crystal; case; theory; remark; distance from the attacked Sr to the leaving O [Å]; distance from the attacked Sr to the molecule's attacking H [Å]; distance from the molecule's attacking H to the transferred H [Å]; distance from the leaving O to the transferred H [Å]
amorphous phase of SrTiO3; reaction Sr-O + H2 → Sr-H + H-O of one molecule with one Sr-O bond, at one 2.54 Å bond picked for a low transition state, with the attacked Sr bonded to 7 O, and the leaving O to 1 Ti and 3 Sr at angles of 100°, 104° and 146° to the bond, with the molecule beside it, before it reacts; r²SCAN+rVV10; "a learned potential made the glass; other bonds change too"; 2.53; 3.95; 0.76; 2.11